DFT results

formula & symmetry & method & result \\
\hline
Mn3Ga2Al & P4/mmm & r2SCAN & atomic volume 14.1 A^3/atom \\
Fe2O(BO3) & P21/c & r2SCAN+U with independent particles and r2SCAN+U's gap & polarization-dependent absorption edge shift 0.11 eV; ε$_{∞}$ (IPA) 4.95; α(589 nm) 8.27 per μm; photovoltaic efficiency limit for an absorber thickness of 30 nm 6.0 % \\
scandium nickel arsenide (ScNi$_{4}$As$_{2}$) & P4$_{2}$/mnm & r2SCAN & frequency of the softest optical mode at the Brillouin-zone center 105 1/cm; highest zone-centre vibrational wavenumber excluding the longitudinal-optical (LO) shift 301 1/cm \\
Ti$_{5}$Ge$_{2}$C$_{3}$ & R$\bar{3}$m & phonons alone in PBEsol, at 300 K & electron mean free path λ (300 K) 12.1 nm \\